First-principles data

Within PBEsol, Zr3TaSi4C8 in #1 is found to have an energy of formation of -0.06 eV per atom.
Within r2SCAN+rVV10, a Ga atom occupying a Sn lattice site in CdSnS2 in #123 (1 of 8 replaced) is found to have a density of states within about 0.4 eV of the Fermi level of 0.162 states/eV per atom.
A Ga atom occupying a Cd lattice site (site 1 of 3) in Cd4S3Se in #31 (1 of 16 replaced) was studied in PBEsol, where its substitution energy equals 0.73 eV.
The (100) surface of BeZn3Se4 in #121 (13.8 Å thick film) was studied in WC, where its electron affinity equals 4.96 eV.